Li2AgHF2 (space group P-3m1), (0001) plane strained biaxially by -0.75% by SevenNet-l3i5 (machine-learned potential) => energy relative to the unstrained cell 0.442 meV/atom, mean in-plane stress, positive in tension -0.901 GPa
HfZrO4 (space group I41/a), +1% uniaxial strain along [001] by SevenNet-l3i5 (machine-learned potential) => energy relative to the unstrained cell 0.822 meV/atom, uniaxial stress, positive in tension 2.246 GPa
TaVO5 (space group Pmn2_1), +3% (100) biaxial strain, out-of-plane dimension fixed by PET-OMat-S (machine-learned potential) => energy relative to the unstrained cell 21.00 meV/atom, mean in-plane stress, positive in tension 7.464 GPa
Cd5Se2Te3 (space group R3m), +3.38% shear strain between [1-100] and [11-20] by PBE => energy relative to the unstrained cell 1.903 meV/atom, shear stress 0.534 GPa
Hf2TiS6, freestanding sheet, in-plane ε_xx = ε_yy = +0.75% by PBEsol => energy relative to the unstrained cell 0.973 meV/atom, mean in-plane stress, positive in tension 0.722 N/m
Y3Sc2InN6 (space group Cm), (001) plane strained biaxially by -2% by SevenNet-l3i5 (machine-learned potential) => energy relative to the unstrained cell 11.76 meV/atom, mean in-plane stress, positive in tension -7.127 GPa
NiTa2 (space group Fm-3m), uniaxially strained by -1.6% along [001] by EAM (force field) => energy relative to the unstrained cell 0.059 meV/atom, uniaxial stress, positive in tension -0.145 GPa
ScInN2 (space group P4/mmm), uniaxially strained by -1.5% along [100] by PET-MAD-S 1.6 (machine-learned potential) => energy relative to the unstrained cell 2.951 meV/atom, uniaxial stress, positive in tension -5.315 GPa
CrNbF6 (space group I4/mmm), (001) plane strained biaxially by +4.5% by MACE-MPA-0+D3(BJ) (machine-learned potential) => energy relative to the unstrained cell 10.73 meV/atom, mean in-plane stress, positive in tension 2.460 GPa
ScAlO3 (space group C2/m), uniaxially strained by -2.25% along [100] by rigid-ion Morse (force field) => energy relative to the unstrained cell 3.406 meV/atom, uniaxial stress, positive in tension -4.329 GPa
trigonal Ge2Sb2Te5, (0001) plane strained biaxially by -2.4% by rVV10 => energy relative to the unstrained cell 8.842 meV/atom, mean in-plane stress, positive in tension -1.936 GPa
Mg2Zn3O5 (space group Imm2), -4.5% uniaxial strain along [100], other dimensions held by rigid-ion Morse (force field) => energy relative to the unstrained cell 16.59 meV/atom, uniaxial stress, positive in tension -10.21 GPa
MoS2, freestanding sheet, in-plane ε_xx = ε_yy = +1.6% by PBEsol => energy relative to the unstrained cell 7.134 meV/atom, mean in-plane stress, positive in tension 2.611 N/m
Sn2S3Se (space group P3m1), +1.5% (0001) biaxial strain, out-of-plane dimension fixed by rev-vdW-DF2 => energy relative to the unstrained cell 4.570 meV/atom, mean in-plane stress, positive in tension 2.041 GPa
In6PtGe2O9 (space group Fm-3m), (001) plane strained biaxially by +1% by PBE => energy relative to the unstrained cell 1.108 meV/atom, mean in-plane stress, positive in tension 1.442 GPa
Ti3Al3C5 (space group P63/mmc), +2% biaxial strain in the (0001) plane by PET-OMat-S (machine-learned potential) => energy relative to the unstrained cell 12.37 meV/atom, mean in-plane stress, positive in tension 9.013 GPa